At the DFT-r2SCAN level, Gd2FeCoSi2 [P-4m2] shows an interband ε2 (0.5 eV) of 39, an interband ε2 (0.75 eV) of 29, an interband ε2 (1 eV) of 25, an interband ε2 (1.25 eV) of 24, an interband ε2 (1.5 eV) of 17 and an interband ε2 (2 eV) of 13.
According to r2SCAN+rVV10, Sn5GeSb4 [I4/mmm] has a states at Fermi level with spin-orbit coupling of 0.45 per eV per atom.
At the DFT-r2SCAN level, AcCuOS [P4/nmm] shows a hydrostatic bulk modulus of 83.8 GPa.
At the DFT-r2SCAN level, Sr5Ga6 [Cmmm] shows a reflectance (450 nm) of 44 %, a reflectance (550 nm) of 43 %, a reflectance (633 nm) of 46 % and a reflectance (650 nm) of 47 %.